Computed values

Task: estimate the PBEsol result for Bi2SiN2O2 (P-3m1) (remark: doubtful).
Answer: direction-averaged optical dielectric constant 8.563 and long-wavelength index of refraction (isotropic average) 2.926

Q: What does PBEsol give for the Li-Nb-Rh-In compound LiNbRhIn (F-43m) (remark: doubtful)?
A: The direction-averaged optical dielectric constant is 26.95 and the long-wavelength index of refraction (isotropic average) is 5.191.

Q: What does PBEsol give for indium tin iodide (In$_{2}$SnI$_{4}$) (C2/m) (remark: doubtful)?
A: The direction-averaged optical dielectric constant is 6.955 and the long-wavelength index of refraction (isotropic average) is 2.637.

Task: estimate the PBEsol result for calcium indium iodide (CaInI$_{3}$) (R3m).
Answer: direction-averaged optical dielectric constant 4.034, long-wavelength index of refraction (isotropic average) 2.009 and birefringence n$_{∥}$ − n$_{⊥}$ relative to the optic axis -0.015